Simulation summary

Compound  Symmetry  Method  Remark  Energy of mixing from MgPd2Zn and MgAu2Zn in the I4/mmm structure [meV/atom]
Zn3Au4Pd2Mg3  Imm2, #44  OFR2  doubtful: it includes the strain energy of another functional's geometry  5.924